Simulation summary

At the LDA level, Hf4TiW [Amm2, orthorhombic] shows an electronic DOS in a window of about ±0.2 eV centered on the Fermi energy of 1.288 states/eV per atom.
At the r2SCAN level, Mn2NiIn3 [P4/mmm, tetragonal] (+2% equibiaxial strain in (110)) shows an electronic DOS in a window of about ±0.2 eV centered on the Fermi energy of 0.518 states/eV per atom, a spin polarisation near the Fermi level of -38.43 % and a maximum atom-resolved spin moment of 3.601 μ_B.
According to GFN1-xTB (tight binding), Si3Ge6C [R3m, rhombohedral] (-2% [0001] uniaxial strain) has an electronic DOS in a window of about ±0.2 eV centered on the Fermi energy of 0.117 states/eV per atom.
According to rSCAN, Ir2InB [Cmcm, orthorhombic] has an electronic DOS in a window of about ±0.2 eV centered on the Fermi energy of 0.279 states/eV per atom.
According to vdW-DF3-opt1, Ni2Se3 [R-3, rhombohedral] has an electronic DOS in a window of about ±0.2 eV centered on the Fermi energy of 0.604 states/eV per atom.
According to optPBE-vdW, ordered CaAl1.5Ga2.5 [C222, orthorhombic] has an electronic DOS in a window of about ±0.2 eV centered on the Fermi energy of 0.255 states/eV per atom.
According to r2SCAN, Cr8Al [I4/mmm, tetragonal] has an electronic DOS in a window of about ±0.2 eV centered on the Fermi energy of 0.685 states/eV per atom.
According to r2SCAN, MoAg [Pmma, orthorhombic] has an electronic DOS in a window of about ±0.2 eV centered on the Fermi energy of 0.782 states/eV per atom and an average v_F of 4.024 10⁵ m/s.
According to PBEsol, Co3Mn2Al2Ni [P-4m2, tetragonal] has an electronic DOS in a window of about ±0.2 eV centered on the Fermi energy of 0.439 states/eV per atom, a spin polarisation near the Fermi level of 57.94 %, a maximum atom-resolved spin moment of 2.852 μ_B, a MAE per atom (> 0 for easy axis) of 0.005 meV/atom, a volumetric magnetocrystalline anisotropy K_mc (positive for easy axis, negative for easy plane) of 0.069 MJ/m³ and an orbital magnetic moment μ_L of the most magnetic species of 0.013 μ_B.
According to LDA (VWN), Hf4BP3 [Pm-3m, cubic] (at 4.5 GPa) has an electronic DOS in a window of about ±0.2 eV centered on the Fermi energy of 0.359 states/eV per atom.
At the PBEsol level, Sc4RhCu2In [R-3m, rhombohedral] (strained +3% in shear between [0001] and [1-100]) shows an electronic DOS in a window of about ±0.2 eV centered on the Fermi energy of 0.665 states/eV per atom, an E(ε) − E(0) of 1.800 meV/atom and a σ_shear of 1.115 GPa.
At the r2SCAN level, CrFePt6 [P4/mmm] (+1.6% biaxial strain in the (110) plane, other dimensions held) shows an electronic DOS in a window of about ±0.2 eV centered on the Fermi energy of 1.017 states/eV per atom, a spin polarisation near the Fermi level of 35.67 %, a maximum atom-resolved spin moment of 3.573 μ_B, an E(ε) − E(0) of 11.86 meV/atom and an average in-plane stress (σ_xx + σ_yy)/2 (tensile > 0) of 7.693 GPa.
At the r2SCAN level, TaNbN [P4/nmm] shows an electronic DOS in a window of about ±0.2 eV centered on the Fermi energy of 0.527 states/eV per atom, an isotropic shear modulus μ (Hill approximation) of 114.6 GPa, a Hill-averaged Young's modulus of 301.0 GPa, a C11 of 455.4 GPa, a C12 of 175.4 GPa and a C13 of 189.4 GPa.
At the BEEF-vdW level, TaWIr6 [P-6m2] shows an electronic DOS in a window of about ±0.2 eV centered on the Fermi energy of 0.509 states/eV per atom.
At the PBEsol level, Ag4Cd5Al [P4/mmm, tetragonal] (remark: doubtful) shows an electronic DOS in a window of about ±0.2 eV centered on the Fermi energy of 0.315 states/eV per atom.
According to OFR2, CaSb2RuO6 [R3, rhombohedral] (-3% [0001] uniaxial strain) has an electronic DOS in a window of about ±0.2 eV centered on the Fermi energy of 0.401 states/eV per atom, a spin polarisation near the Fermi level of -96.99 % and a maximum atom-resolved spin moment of 1.293 μ_B.